First-principles data

Compound  Case  Theory  Remark  Mean N-W bond length to the surface [Å]  Mean C-W bond length to the surface [Å]  Mean charge of a molecule's largest adsorbed fragment from Bader analysis [e]  Supercell dipole moment change from the uninhibited surface, positive when the positive end points to the vacuum [e Å]
W(110) (clean surface)  full inhibitor layer of pyridine (bound by pyridine → C5H4N* + ½ H2), 1.48 nm² periodic slab, molecular surface concentration 4.7 nm⁻²  r2SCAN+rVV10  -  2.21  2.31  -0.88  1.81
bare WC(0001), ending in W  inhibitor layer of aniline (bound by aniline → C6H6N* + ½ H2), 0.88 nm² cell, 1.1 molecules per nm²  r2SCAN+rVV10  another form of the layer is likelier  2.31  2.32  -1.53  0.67